Simulation summary

crystal, symmetry, method, threshold energy for direct absorption of 1 per micrometer [eV], computed onset–gap separation (E_onset − E_gap) [eV], threshold energy for direct absorption of 10 per micrometer [eV], direct optical absorption coefficient α at λ = 589 nm [per μm], theoretical maximum power conversion efficiency of a 0.5 μm thick solar cell from direct absorption [%]
Tl6ICl5, C2/m, r2SCAN+rVV10 shifted to the HSE06 gap, 2.90, 0.13, 3.72, 0.00, 5.9